Within r2SCAN with spin-orbit coupling, chalcopyrite magnesium silicon arsenide [I-42d, tetragonal] is found to have a spin splitting at the bottom of the conduction band with the r2SCAN meta-GGA of 0.000 meV, a r2SCAN k-linear spin-splitting coefficient at the CBM of 0.01 eV Å, a r2SCAN Rashba fraction of the CBM spin texture of 0.00 % and a valley splitting at the valence band maximum (r2SCAN) of 0.000 meV.